Simulation summary

[DFT (r2SCAN)] orthorhombic Y3Ge5Br (Pmmn), element: Ge: mean screening shift of Ge 3d5/2 = -0.31 eV